DFT results

With PBE+D3(BJ), we obtain for ZrW3S4Te4 (space group P3m1, No. 156) an E_form of -0.59 eV atom⁻¹.

Calculations on CoGe2TeO6 (space group Fm-3m, No. 225) with DFT-PBEsol (remark: doubtful: it includes the strain energy of another functional's geometry) yield an E_form of -0.69 eV atom⁻¹.